Compound	Symmetry	Method	Computed VBM–CBM gap [eV]
Pd2CoNiSn2Si2	Pm	DFT-PBEsol	0.00